First-principles data

- missing oxygen atom in amorphous Ga-Zn oxide with an Ga-to-Zn atomic ratio of 1:5, 150-atom sample no. 5: HSE06 + transition-state theory with r2SCAN prefactors (remark: a learned potential made the glass; not checked against measurements) log10 of the defect diffusion coefficient in cm²/s for charge state +2 at 100 °C -21.4, log10 of the defect diffusion coefficient in cm²/s for charge state +2 at 200 °C -17.1, log10 of the defect diffusion coefficient in cm²/s for charge state +2 at 300 °C -14.4, log10 of the defect diffusion coefficient in cm²/s for charge state +2 at 400 °C -12.5
- interstitial H in amorphous InGaZnO4 (cooled at 3 K/ps), 168-atom sample no. 1: HSE06 (relaxed in HSE06) + transition-state theory with r2SCAN prefactors (remark: a learned potential made the glass; the activation energy is too high, to judge by measurements; corrected for the glass's own relaxation) log10 of the defect diffusion coefficient in cm²/s for charge state +1 at 100 °C -19.1, log10 of the defect diffusion coefficient in cm²/s for charge state +1 at 200 °C -15.2, log10 of the defect diffusion coefficient in cm²/s for charge state +1 at 300 °C -12.6, log10 of the defect diffusion coefficient in cm²/s for charge state +1 at 400 °C -10.8
- H at an interstitial site in a-In2O3, mean over samples: HSE06 + transition-state theory with r2SCAN prefactors (remark: a learned potential made the glass; the activation energy is too high, to judge by measurements) log₁₀ D_eff (cm² s⁻¹) at 100 °C, accounting for trapping in charge state -1, with the Fermi level at the conduction-band minimum -18.2, log₁₀ D_eff (cm² s⁻¹) at 200 °C, accounting for trapping in charge state -1, with the Fermi level at the conduction-band minimum -14.7, log₁₀ D_eff (cm² s⁻¹) at 300 °C, accounting for trapping in charge state -1, with the Fermi level at the conduction-band minimum -12.4, log₁₀ D_eff (cm² s⁻¹) at 400 °C, accounting for trapping in charge state -1, with the Fermi level at the conduction-band minimum -10.8
- missing oxygen atom in amorphous Ga-Zn oxide with an Ga-to-Zn atomic ratio of 2:1, 168-atom sample no. 5: HSE06 (relaxed in HSE06) + transition-state theory with r2SCAN prefactors (remark: a learned potential made the glass; not checked against measurements; a lower path may be missing) log₁₀ D_eff (cm² s⁻¹) at 100 °C, accounting for trapping in charge state 0, with the Fermi level at the conduction-band minimum -28.6, log₁₀ D_eff (cm² s⁻¹) at 200 °C, accounting for trapping in charge state 0, with the Fermi level at the conduction-band minimum -22.9, log₁₀ D_eff (cm² s⁻¹) at 300 °C, accounting for trapping in charge state 0, with the Fermi level at the conduction-band minimum -19.3, log₁₀ D_eff (cm² s⁻¹) at 400 °C, accounting for trapping in charge state 0, with the Fermi level at the conduction-band minimum -16.6
- interstitial H in amorphous In-Zn oxide (In:Zn = 1:5), 150-atom sample no. 5: r2SCAN + transition-state theory (remark: a learned potential made the glass; the activation energy is too high, to judge by measurements) log10 of the defect diffusion coefficient in cm²/s for charge state +1 at 100 °C -16.0, log10 of the defect diffusion coefficient in cm²/s for charge state +1 at 200 °C -12.8, log10 of the defect diffusion coefficient in cm²/s for charge state +1 at 300 °C -10.6, log10 of the defect diffusion coefficient in cm²/s for charge state +1 at 400 °C -9.1
- missing oxygen atom in amorphous In-Ga oxide with an In-to-Ga atomic ratio of 3:1, 180-atom sample no. 4: HISS + transition-state theory with r2SCAN prefactors (remark: a learned potential made the glass; not checked against measurements; the highest saddle's energy is only estimated; corrected for the glass's own relaxation; a lower path may be missing) log10 of the defect diffusion coefficient in cm²/s for charge state +2 at 100 °C -19.1, log10 of the defect diffusion coefficient in cm²/s for charge state +2 at 200 °C -15.3, log10 of the defect diffusion coefficient in cm²/s for charge state +2 at 300 °C -12.9, log10 of the defect diffusion coefficient in cm²/s for charge state +2 at 400 °C -11.1
- missing oxygen atom in amorphous Ga-Zn oxide with an Ga-to-Zn atomic ratio of 1:1, 162-atom sample no. 7: HSE06 (relaxed in HSE06) + transition-state theory with r2SCAN prefactors (remark: a learned potential made the glass; not checked against measurements) log₁₀ D_eff (cm² s⁻¹) at 100 °C, accounting for trapping in charge state 0, with the Fermi level at the conduction-band minimum -28.0, log₁₀ D_eff (cm² s⁻¹) at 200 °C, accounting for trapping in charge state 0, with the Fermi level at the conduction-band minimum -22.1, log₁₀ D_eff (cm² s⁻¹) at 300 °C, accounting for trapping in charge state 0, with the Fermi level at the conduction-band minimum -18.3, log₁₀ D_eff (cm² s⁻¹) at 400 °C, accounting for trapping in charge state 0, with the Fermi level at the conduction-band minimum -15.6
- H_i in a-Ga-Zn-O (Ga:Zn = 1:2), 156-atom sample no. 3: r2SCAN + transition-state theory (remark: a learned potential made the glass; the activation energy is too high, to judge by measurements) log₁₀ D_eff (cm² s⁻¹) at 100 °C, accounting for trapping in charge state -1, with the Fermi level at the conduction-band minimum -17.8, log₁₀ D_eff (cm² s⁻¹) at 200 °C, accounting for trapping in charge state -1, with the Fermi level at the conduction-band minimum -14.2, log₁₀ D_eff (cm² s⁻¹) at 300 °C, accounting for trapping in charge state -1, with the Fermi level at the conduction-band minimum -11.9, log₁₀ D_eff (cm² s⁻¹) at 400 °C, accounting for trapping in charge state -1, with the Fermi level at the conduction-band minimum -10.3
- missing oxygen atom in amorphous In-Ga oxide with an In-to-Ga atomic ratio of 1:2, 180-atom sample no. 5: DD-PBE0 + transition-state theory with r2SCAN prefactors (remark: a learned potential made the glass; not checked against measurements; the highest saddle's energy is only estimated) log10 of the defect diffusion coefficient in cm²/s for charge state +2 at 100 °C -17.7, log10 of the defect diffusion coefficient in cm²/s for charge state +2 at 200 °C -14.4, log10 of the defect diffusion coefficient in cm²/s for charge state +2 at 300 °C -12.2, log10 of the defect diffusion coefficient in cm²/s for charge state +2 at 400 °C -10.6
- V_O defect in amorphous In-Ga-Zn oxide, In/Ga/Zn = 1/3/6, 154-atom sample no. 1: HSE06 (relaxed in HSE06) + transition-state theory with r2SCAN prefactors (remark: a learned potential made the glass; not checked against measurements) log10 of the defect diffusion coefficient in cm²/s for charge state +2 at 100 °C -22.9, log10 of the defect diffusion coefficient in cm²/s for charge state +2 at 200 °C -18.1, log10 of the defect diffusion coefficient in cm²/s for charge state +2 at 300 °C -15.0, log10 of the defect diffusion coefficient in cm²/s for charge state +2 at 400 °C -12.9
- missing oxygen atom in amorphous In-Ga oxide with an In-to-Ga atomic ratio of 2:1, 180-atom sample no. 5: HISS + transition-state theory with r2SCAN prefactors (remark: a learned potential made the glass; not checked against measurements; corrected for the glass's own relaxation) log10 of the defect diffusion coefficient in cm²/s for charge state +2 at 100 °C -16.3, log10 of the defect diffusion coefficient in cm²/s for charge state +2 at 200 °C -13.3, log10 of the defect diffusion coefficient in cm²/s for charge state +2 at 300 °C -11.4, log10 of the defect diffusion coefficient in cm²/s for charge state +2 at 400 °C -10.1
- missing oxygen atom in amorphous Ga-Zn oxide with an Ga-to-Zn atomic ratio of 5:1, 174-atom sample no. 2: HISS + transition-state theory with r2SCAN prefactors (remark: a learned potential made the glass; not checked against measurements) log₁₀ D_eff (cm² s⁻¹) at 100 °C, accounting for trapping in charge state 0, with the Fermi level at the conduction-band minimum -42.2, log₁₀ D_eff (cm² s⁻¹) at 200 °C, accounting for trapping in charge state 0, with the Fermi level at the conduction-band minimum -33.3, log₁₀ D_eff (cm² s⁻¹) at 300 °C, accounting for trapping in charge state 0, with the Fermi level at the conduction-band minimum -27.5, log₁₀ D_eff (cm² s⁻¹) at 400 °C, accounting for trapping in charge state 0, with the Fermi level at the conduction-band minimum -23.4